According to r²SCAN, Ga5Al3P8 [Amm2] (remark: doubtful) has a CBM effective mass of 0.37 m_e. At the r2SCAN+D3(BJ) level, Ga3AlTeSe3 [P3m1, No. 156] (at 3 GPa) shows a CBM effective mass of 0.40 m_e. According to r2SCAN+D3(BJ), β-O (biaxially strained by +2% in the (0001) plane, cell otherwise fixed) has a CBM effective mass of 2.96 m_e. At the r2SCAN+D4 level, C6H6In2F2Se4 [P-1, No. 2] (at 1 GPa) shows a CBM effective mass of 0.69 m_e.